First-principles data

Q: What does PET-MAD-S 1.6+D3(BJ) (machine-learned potential) give for ordered Cd₀.₆Zn₀.₄S₀.₆Se₀.₄ (R3m, no. 160)?
A: The lowest optical phonon at the zone centre (negative if imaginary) is 27.05 cm⁻¹.